Computed values

| Compound | Space group | Theory | Remark | Result |
|---|---|---|---|---|
| orthorhombic BaCuScTeSe2 | Cmcm, no. 63 | r²SCAN+rVV10 | - | nearest neighbours (Cu–Se) 2.43 Å; nearest neighbours (Cu–Te) 2.59 Å; nearest neighbours (Sc–Se) 2.78 Å; nearest neighbours (Ba–Se) 3.29 Å |
| tetragonal Y2MgAg2 | P4/mbm, no. 127 | DFT (r2SCAN) | metallic, and in good metals electrons carry most of the heat | bulk over shear modulus 4.84; longitudinal sound speed 3.78 km/s; transverse sound speed 1.52 km/s; mean sound speed 1.73 km/s; Debye temperature 177 K; minimum lattice thermal conductivity 0.45 W/(m K) |